Simulation summary

CaMo2Si2C (P4/mmm, No. 123) by PBE → E_form -0.30 eV/atom
BaPd2P2 (P4/mmm, No. 123) by r²SCAN → E_form -0.91 eV/atom